Computed values

1. CH₂CCHCCH₂* dissociating to CH₂CCHCCH* + H* on Al/Cu-terminated η2-CuAl(001) (b < c < a): RPBE//rev-vdW-DF2 activation energy from the adsorbed reactant 1.55 eV
2. reaction Mo(CH2CHCH2)Cp(CO)2* → Mo(CH2CHCH2)Cp(CO)* + CO* on Mo(321) precovered with 1.8 CH2CHCH2 per nm², A = 1.67 nm²: RPBE//rev-vdW-DF2 (remark: the layer rearranges into a higher form than its reference, and a lower one may exist; an adsorbate's ring lies on the surface, and has nearly left its metal; the search may have missed a lower arrangement of the layer) activation energy from the adsorbed reactant 0.32 eV
3. the reaction Ti(N(CH3)2)4* → Ti(CH3NCH2)(N(CH3)2)3* + H* on Si-terminated C54-TiSi2(111) precovered with 5.5 I per nm², 1.82 nm² cell: r2SCAN+rVV10//rev-vdW-DF2 (remark: the same calculation in rev-vdW-DF2 missed its lab check on clean surfaces' barriers; the barrier may be too high, as the path starts above the reactants' lowest state) activation energy from the adsorbed reactant 0.76 eV
4. reaction RuO(dmpd)* → RuO* + dmpd* on Ru(0001), dmpd: 2,4-dimethylpentadienyl: r2SCAN+rVV10//rev-vdW-DF2 (remark: the same calculation in rev-vdW-DF2 missed its lab check; close to its periodic image, so may depend on the cell's size; the barrier may be far too high, as the path may not begin at the reactant's lowest pose; the saddle is mainly another motion than the bond's breaking) activation energy from the adsorbed reactant 0.87 eV
5. reaction Co(tmeda)Cl2* → Co(CH3N(CH2)CH2CH2N(CH3)CH3)Cl2* + H* on Si-terminated CoSi2(111) precovered with 8.1 Cl per nm², 1.49 nm² cell, tmeda: tetramethylethylenediamine: r2SCAN+rVV10//rev-vdW-DF2 (remark: the same calculation in rev-vdW-DF2 missed its lab check on clean surfaces' barriers; the surface itself rearranges; the barrier may be far too high, as the path may not begin at the reactant's lowest pose) activation energy from the adsorbed reactant 2.84 eV
6. surface reaction HCN_ads → CN_ads + H_ads on single-crystal Ir(100): r2SCAN+rVV10//rev-vdW-DF2 (remark: the same calculation in rev-vdW-DF2 missed its lab check) activation energy from the adsorbed reactant 0.65 eV, apparent activation barrier, referenced to the gas-phase reactant -1.87 eV
7. AlF₂* → AlF* + F* on the Al-terminated Ni₂Al₃(10-11) surface: rev-vdW-DF2 (remark: this method missed its lab check) activation energy from the adsorbed reactant 0.44 eV
8. AlH₂F* → AlHF* + H* on Al/Ru-terminated RuAl(110): r2SCAN+rVV10//rev-vdW-DF2 (remark: the same calculation in rev-vdW-DF2 missed its lab check; the slab's lower magnetic state isn't used) activation energy from the adsorbed reactant 0.04 eV, apparent activation barrier, referenced to the gas-phase reactant -4.27 eV
9. reaction Al(Me-amd)I* → Al(Me-amd)* + I* on Al-terminated NiAl(100), Me-amd: N,N'-dimethylacetamidinate: rev-vdW-DF2 (remark: this method missed its lab check) activation energy from the adsorbed reactant 0.43 eV
10. reaction Ta(HN(CH3)2)(N(CH3)2)3N* → Ta(N(CH3)2)3N* + HN(CH3)2* on N-terminated ε-TaN(10-11): r2SCAN+rVV10//rev-vdW-DF2 (remark: the same calculation in rev-vdW-DF2 missed its lab check) activation energy from the adsorbed reactant 0.24 eV
11. the reaction HI* → H* + I* on Si-terminated tetragonal MoSi2(112) precovered with 6.5 I per nm², 1.24 nm² cell: optB88-vdW//rev-vdW-DF2 (remark: the same calculation in rev-vdW-DF2 missed its lab check on clean surfaces' barriers; the surface itself rearranges; the layer has a lower arrangement that the search missed) activation energy from the adsorbed reactant 0.40 eV
12. reaction Ru(CO)4* → Ru(CO)3* + CO* on Ru/Si-terminated CsCl-type RuSi(110) precovered with 3.1 N(CH3)2 per nm², A = 0.97 nm²: rev-vdW-DF2 (remark: this method missed its lab check on clean surfaces' barriers; the surface itself rearranges) activation energy from the adsorbed reactant 0.89 eV, apparent activation barrier, referenced to the gas-phase reactant -2.52 eV
13. the reaction SiH3OC(CF3)(CHC(CF3)(O))* → SiH2OC(CF3)(CHC(CF3)(O))* + H* on Rh(100): r2SCAN+rVV10//rev-vdW-DF2 (remark: the same calculation in rev-vdW-DF2 missed its lab check; it probably has a faster way to split; the saddle is mainly another motion than the bond's breaking) activation energy from the adsorbed reactant 0.11 eV, apparent activation barrier, referenced to the gas-phase reactant -3.28 eV
14. cleavage of SiH₃N(C(CH₃)(NCH(CH₃)₂))(CH(CH₃)₂)* into N,N'-diisopropylacetamidinate (iPr-amd*) and SiH₃* on Ni/Si-terminated NiSi(010) in the b < a < c setting, iPr-amd: N,N'-diisopropylacetamidinate: r2SCAN+rVV10//rev-vdW-DF2 (remark: the same calculation in rev-vdW-DF2 missed its lab check; a lower, chelated state may have been missed; the surface itself rearranges; the barrier may be too low, as DFT didn't follow the whole path) activation energy from the adsorbed reactant 1.05 eV
15. reaction Cu(P(CH3)3)(Cp)* → Cu(P(CH3)3)* + (Cp)* on Al-terminated θ-CuAl2(001) precovered with 15.9 Al per nm², A = 1.83 nm²: r2SCAN+rVV10//rev-vdW-DF2 (remark: the same calculation in rev-vdW-DF2 missed its lab check on clean surfaces' barriers; an adsorbed state may be short-lived; the saddle has no imaginary mode on a rigid slab; the saddle is mainly another motion than the bond's breaking) activation energy from the adsorbed reactant 0.20 eV
16. scission of surface-bound CH₃C(C)NH into surface-bound CH₃CNH and a carbon adatom on Pt(111): rev-vdW-DF2 (remark: this method missed its lab check) activation energy from the adsorbed reactant 0.97 eV
17. dissociation of adsorbed CH₂CHCH₂ into adsorbed CH₂CHCH and H on Al(CH₃)-precovered Al/Rh-terminated RhAl(110) (4.0 Al(CH₃)/nm²), A = 1.01 nm²: r2SCAN+rVV10//rev-vdW-DF2 (remark: the same calculation in rev-vdW-DF2 missed its lab check on clean surfaces' barriers) activation energy from the adsorbed reactant 1.15 eV, reverse barrier referenced to the products adsorbed separately 0.62 eV, transition-state destabilisation relative to the clean surface, both energies referenced to the gas (positive = less stable) 0.30 eV
18. SiH₃N(CH₃)₂(ads) → SiH₂N(CH₃)₂(ads) + H(ads) on Si-terminated IrSi(011), axes b < a < c, at an Si precoverage of 7.6 nm⁻², A = 1.57 nm²: RPBE//rev-vdW-DF2 activation energy from the adsorbed reactant 0.24 eV, apparent activation barrier, referenced to the gas-phase reactant 0.30 eV
19. elementary step cyclo[C(CH₃)(SiH₃)CHCHCHCH]* → cyclo[C(CH₃)(SiH₂)CHCHCHCH]* + H* on ZrSi₂(021) with Si termination (lattice setting c < a < b): r2SCAN+rVV10//rev-vdW-DF2 (remark: the same calculation in rev-vdW-DF2 missed its lab check) activation energy from the adsorbed reactant 0.25 eV, apparent activation barrier, referenced to the gas-phase reactant -1.21 eV
20. reaction Hf(MeCp)2(NH2)* → Hf(MeCp)2* + NH2* on Hf/N-terminated HfN(100): optB88-vdW//rev-vdW-DF2 (remark: the same calculation in rev-vdW-DF2 missed its lab check) activation energy from the adsorbed reactant 1.00 eV
21. CH₂CHC* → CHCHC* + H* on Si/Ti-terminated Ti₅Si₃(0001): r2SCAN+rVV10//rev-vdW-DF2 (remark: the same calculation in rev-vdW-DF2 missed its lab check; run without spin, with rev-vdW-DF2's change with spin added; the program warned about an electronic state) activation energy from the adsorbed reactant 0.78 eV
22. reaction SiH3Cl* → SiH3* + Cl* on Si-terminated PtSi(011) (axes b < a < c) precovered with 6.3 Cl per nm², A = 1.58 nm²: r2SCAN+rVV10//rev-vdW-DF2 (remark: the same calculation in rev-vdW-DF2 missed its lab check on clean surfaces' barriers; the surface itself rearranges) activation energy from the adsorbed reactant 1.97 eV, apparent activation barrier, referenced to the gas-phase reactant 1.69 eV, transition-state destabilisation relative to the clean surface, both energies referenced to the gas (positive = less stable) 1.62 eV
23. SiH₃Cl* → SiH₃* + Cl* step on a CoSi(100) slab with Co/Si termination and 1.3 iPr-amd per nm² already adsorbed, 1.56 nm² cell, iPr-amd: N,N'-diisopropylacetamidinate: RPBE//rev-vdW-DF2 (remark: it may split as it lands; the barrier may be too high, as the path starts above the reactants' lowest state) activation energy from the adsorbed reactant 0.70 eV
24. SiH₂OCH₃* → CH₃O* + SiH₂* on the Si-terminated HfSi(210) surface (b < c < a): optB88-vdW//rev-vdW-DF2 (remark: the same calculation in rev-vdW-DF2 missed its lab check) activation energy from the adsorbed reactant 0.50 eV